Computed values

Task: estimate the hybrid DFT (HSE06) result for the point defect N_S (site 3 of 4) in WMoS2Se2 [Pm] (12.5% N-doped) (remark: doubtful: the step to a band edge, which was taken from another method's bands, may not hold here).
Answer: calculated gap between filled and empty levels 0.000 eV

Q: What does DFT (PBEsol) give for the point defect Ta_W (site 4 of 4) in W4S7Te [P3m1] (on 1 of 12 sublattice sites)?
A: The calculated gap between filled and empty levels is 0.000 eV.

Q: What does DFT (PBE) give for a neutral V vacancy in CoV2O6 [C2/m] (27-atom cell)?
A: The calculated gap between filled and empty levels is 0.215 eV.

Task: estimate the DFT (PBEsol) result for the point defect Ge_Ga (site 1 of 4) in Ga4Al3PAs6 [R3m] (25% Ge-doped).
Answer: calculated gap between filled and empty levels 0.000 eV

Q: What does DFT (PBE) give for the point defect Ga_Cd (site 3 of 3) in Cd3Hg2Te5 [R3m] (16.7% Ga-doped)?
A: The calculated gap between filled and empty levels is 0.000 eV.

Task: estimate the DFT (PBE) result for H4FeO2Cl2 [C2/m].
Answer: calculated gap between filled and empty levels 0.000 eV

Q: What does hybrid DFT (HSE06) give for the point defect Al_P (q = 0) in Al3NPAs [Imm2] (supercell size: 30 atoms)?
A: The calculated gap between filled and empty levels is 0.637 eV.

Task: estimate the HSEsol result for Bi substituting for Sn (next to 3 S and 3 Se) in SnSSe [Cm] (12.5% Bi).
Answer: calculated gap between filled and empty levels 0.000 eV

Task: estimate the hybrid DFT (HSE06) result for In4P2AsSb [R3m].
Answer: calculated gap between filled and empty levels 0.024 eV

Task: estimate the HSE06@PBE result for C substituting for N (site 8 of 8) in SnGeSiN4 [Pm] (12.5% C).
Answer: calculated gap between filled and empty levels 1.839 eV, net spin moment of the cell 1 μB and largest spin moment on one atom 0.238 μB

Q: What does DFT (PBE) give for Ge5Si3 [P3m1]?
A: The calculated gap between filled and empty levels is 0.120 eV.

Task: estimate the PBE0 result for the point defect Ge_Si (site 2 of 2) in elemental silicon-XII (on 1 of 32 sublattice sites).
Answer: calculated gap between filled and empty levels 0.000 eV

Task: estimate the DFT-LDA result for a neutral Ga vacancy in GaBP2 [R3m] (under +1% of biaxial strain in the (0001) plane ({111} on the underlying cubic axes), 28-atom cell).
Answer: calculated gap between filled and empty levels 0.000 eV

Task: estimate the PBE+D3(BJ) result for the point defect N_S (next to 3 Pt) in SnPtS2Se2 [P3m1] (on 1 of 8 sublattice sites).
Answer: calculated gap between filled and empty levels 0.000 eV

Task: estimate the DFT (PBE) result for the point defect V_Se (q = 0) (site 3 of 3) in WMo3Se3Te5 [P3m1] (supercell size: 36 atoms).
Answer: calculated gap between filled and empty levels 0.000 eV

Q: What does DFT-LDA give for In2GaAlSb4 [R3m]?
A: The calculated gap between filled and empty levels is 0.000 eV.

Q: What does hybrid DFT (HSE06) give for a neutral Mo interstitial in 2H-MoSe2 [P63/mmc] (24-atom cell) (remark: doubtful: the moment doesn't fit the electron count, so bands are partly filled on this k-mesh)?
A: The calculated gap between filled and empty levels is 0.000 eV, the net spin moment of the cell is 4.5 μB and the largest spin moment on one atom is 2.859 μB.

Q: What does DFT (r2SCAN) give for the point defect Ir_Pd in Na2PdC2 [P-3m1] (on 1 of 6 sublattice sites)?
A: The calculated gap between filled and empty levels is 0.000 eV.

Task: estimate the DFT-LDA result for the point defect Ta_Hf (site 3 of 3) in Hf3ZrS3Se5 [P3m1] (on 1 of 9 sublattice sites) (remark: doubtful: the moment doesn't fit the electron count, so bands are partly filled on this k-mesh).
Answer: calculated gap between filled and empty levels 0.000 eV

Q: What does DFT (PBE) give for the point defect As_i (q = 0) in Al2AsBi [P3m1] (supercell size: 36 atoms)?
A: The calculated gap between filled and empty levels is 0.000 eV.

Q: What does hybrid DFT (HSE06) give for the point defect Si_Sn (q = 0) (next to 1 Ge and 3 Si) in SnGeSi [P3m1] (supercell size: 36 atoms) (remark: doubtful: the step to a band edge, which was taken from another method's bands, may not hold here)?
A: The calculated gap between filled and empty levels is 0.000 eV.

Q: What does DFT (PBEsol) give for the point defect Ge_Sn (q = 0) (next to 1 Ge and 3 Si) in SnSiGe2 [P3m1] (supercell size: 32 atoms)?
A: The calculated gap between filled and empty levels is 0.000 eV.

Q: What does DFT (PBEsol) give for a neutral Al vacancy in InGaAlAs3 [P3m1] (24-atom cell)?
A: The calculated gap between filled and empty levels is 0.000 eV.

Task: estimate the hybrid DFT (HSE06) result for Cd substituting for Hg in Cu2HgBr4 [I-42m] (1 in 5).
Answer: calculated gap between filled and empty levels 1.624 eV